When a 2D form of monoclinic InSbSTe2 (Pm, No. 6) (1-layer-thick film) is calculated with MS-PBEl (remark: doubtful: it includes the strain energy of another functional's geometry), the energy of formation is -0.2 eV/atom.